H interstitial near the amorphous Y2O3/amorphous SiO2 interface, 2.0 Å into the amorphous SiO2 from interface 1, bonded to 1 O at charge +1, bonded to 1 Si at charge -1 | TASK (remark: one site in one model; a metastable level in HSE06; includes a wider rearrangement of the stack; the H stays a proton, with its electrons on the stack's own atoms; the same calculation in HSE06 missed its lab check) | defect level (+1/0) above EV of a-Y2O3 4.22 eV